Computed values

1. ZnMg2P2 (P3m1, trigonal): the study of doping limits (r2SCAN+rVV10, against HSE06's band edges) E_C − E_F at the n-type doping limit 0.357 eV, lowest Fermi level attainable by p-type doping, referenced to the VBM -0.11 eV
2. Mo2Ba3O9 (R-3c, rhombohedral): the study of doping limits (r2SCAN, against HSE06's band edges) E_C − E_F at the n-type doping limit -0.31 eV, lowest Fermi level attainable by p-type doping, referenced to the VBM 1.40 eV, lesser of the p-type doping limit above E_V and the n-type doping limit below E_C -0.31 eV
3. Bi2Te3 (R-3m, rhombohedral): the study of doping limits (r2SCAN+rVV10, against HSE06's band edges) E_C − E_F at the n-type doping limit -0.02 eV, lowest Fermi level attainable by p-type doping, referenced to the VBM -0.15 eV
4. SnCaSr (Pnma, orthorhombic): the study of doping limits (r2SCAN+rVV10, against HSE06's band edges) E_C − E_F at the n-type doping limit -0.78 eV, lowest Fermi level attainable by p-type doping, referenced to the VBM -0.68 eV, lesser of the p-type doping limit above E_V and the n-type doping limit below E_C -0.78 eV